According to GGA-PBEsol, HgCdZnO$_{3}$ [C2/m] has a mean atomic volume of 13.2 A^3/atom.
At the r²SCAN+D3(BJ) level, Na substituting for Ge in ilmenite-type ZnGeO3 [R-3] (1 in 8) shows a net μ$_{spin}$ per cell of 3 μ_B and a largest atomic spin magnetic moment of 0.421 μ_B.
According to PET-OMat-S (machine-learned potential), Ir$_{6}$ZrHf$_{2}$Sc$_{3}$ [Cmmm] has a bulk modulus of 168 GPa.
At the r²SCAN level, GaPt$_{2}$La [P6$_{3}$/mmc] shows a DOS near E$_{F}$ (about ±0.2 eV) of 0.450 states/eV per atom.
At the GGA-PBEsol level, a (001) surface slab of SrS (about 15 Å thick, with Zn for the outermost Sr) shows a mean nearest-neighbor separation of 2.659 Å, a separation of the outermost nuclei along the surface normal of 11.67 Å and a minimum distance d$_{min}$ from a substitution site to any atom in the rest of the slab of 2.370 Å.
According to HSE03, the (10-10) surface of CaNi2 [P63/mmc] (4.3 Å film) (remark: doubtful) has a work function of 2.69 eV.
At the HSE level, CrSrF$_{6}$ [R-3m] (remark: doubtful: the run may have ended in a false, metastable or unconverged electronic or spin state) shows a calculated band-gap energy of 0.00 eV.
According to r²SCAN+D3(BJ), GaAgP$_{2}$S$_{6}$ [C2] has a strong-absorption onset (α = 10 μm⁻¹) of 3.075 eV, a reflectance (589 nm) of 24.46 %, a n(589 nm) of 2.942, a 589 nm extinction coefficient of 0.196, a n(193 nm) of 2.523 and a 193 nm extinction coefficient of 1.630.
According to mBEEF, PbMgS$_{2}$ [C2/m] has a harmonic average of the effective mass of holes over crystal directions of 0.745 m_0.
At the WC level, $\mathrm{Nb_{Ti}}$ in TiSiO$_{4}$ [F-43m] (1 in 4) shows a net μ$_{spin}$ per cell of 1 μ_B and a largest atomic spin magnetic moment of 0.492 μ_B.
At the r²SCAN level, Al$_{2}$Mn [Fddd] shows a DOS near E$_{F}$ (about ±0.4 eV) of 0.603 states/eV per atom, an electron spin polarization in an energy window around E$_{F}$ of -43.76 % and a largest atomic spin magnetic moment of 2.747 μ_B.
At the r²SCAN+rVV10 level, the (001) face of NiSiO$_{3}$ [C2/c] (4.9 Å film) (remark: doubtful: the cells may differ in a second way, such as a distortion that only some of them made, so their differences needn't come from the stated change) shows an ionization potential (IP) of 6.00 eV.
According to HSE, the (100) surface of Fr4RbBr5 [Immm] (5.1 Å film) has an ionization potential (IP) of 6.20 eV.
At the r²SCAN level, $\mathrm{Co_{Yb}}^{×}$ in Co$_{2}$Yb [Fd-3m] (24-atom cell) (remark: 4f moments left out) shows a DOS near E$_{F}$ (about ±0.4 eV) of 0.893 states/eV per atom, an electron spin polarization in an energy window around E$_{F}$ of -71.62 %, a net μ$_{spin}$ per cell of 24.56 μ_B and a largest atomic spin magnetic moment of 1.913 μ_B.
At the r²SCAN level, $\mathrm{Mn_{Mg}}$ in Zn$_{4}$Y$_{3}$Mg [R-3m] (1 in 4) shows a lattice parameter along the a axis of 4.905 Å, a unit-cell edge length c of 24.43 Å, a mean distance between the dopant and its 14 nearest neighbours of 3.162 Å and a relative change in volume per atom of -0.681 %.
According to MACE-MPA-0 (machine-learned potential), $\mathrm{Si_{Ga}}$ (8-fold site) in Ga$_{3}$Co$_{4}$Mg [R-3m] (1 in 12) has an energy of substitution of -0.67 eV.
At the GGA-PBEsol level, AlCuZr [P-62m] shows a frequency of the lowest Γ-point optical mode (negative values denote imaginary frequencies) of 133.0 cm^-1.
According to GGA-PBEsol, a (010) surface slab of Hf$_{2}$S$_{3}$ (about 11 Å thick) has a lattice parameter along the a axis of 6.119 Å, a b-axis lattice constant of 6.220 Å, a mean nearest-neighbor separation of 2.468 Å and a separation of the outermost nuclei along the surface normal of 9.015 Å.
According to MACE-MPA-0 (machine-learned potential), Mo$_{3}$Ta$_{5}$ [P4/mmm] has a mean atomic volume of 17.2 A^3/atom.
At the r²SCAN level, the (110) face of GaGe$_{2}$Sb [I-42d] (10.4 Å film) shows a DOS near E$_{F}$ (about ±0.2 eV) of 0.126 states/eV per atom.
According to r²SCAN, the (11-20) face of HfY$_{2}$N$_{3}$ [P-3m1] (10.0 Å film) has a DOS near E$_{F}$ (about ±0.2 eV) of 0.376 states/eV per atom.
At the PET-OMat-S (machine-learned potential) level, Ba2Ca7 [P-31m] shows an E$_{form}$ of 0.04 eV atom⁻¹.
According to GGA-PBEsol, Fe substituting for In in YInO3 [P63cm] (1 in 6) has a net μ$_{spin}$ per cell of 5 μ_B and a largest atomic spin magnetic moment of 3.787 μ_B.
According to PBEsol+D3, As substituting for S in NaLiH2S2 [C2] (1 in 8) (remark: doubtful: the result may have an error that comes from the set-up or the analysis) has a largest atomic spin magnetic moment of 0.660 μ_B.